Computed values

Sr$_2$GeSe$_2$S$_2$ (Ama2), at 300 kelvin by r2SCAN+rVV10 -> frequency below which heat is carried (50%) 32 cm-1, frequency below which heat is carried (90%) 99 cm-1
MnGa$_2$TeSe$_3$ (P1), at 600 kelvin by r2SCAN+rVV10 -> frequency below which heat is carried (50%) 34 cm-1, frequency below which heat is carried (90%) 69 cm-1
Y$_3$ScO$_6$ (R$\bar{3}$), at 300 kelvin by r2SCAN -> frequency below which heat is carried (50%) 68 cm-1, frequency below which heat is carried (90%) 153 cm-1
SrCuScSe2S (Cmcm), at 600 K by r2SCAN -> frequency below which heat is carried (50%) 54 cm-1, frequency below which heat is carried (90%) 155 cm-1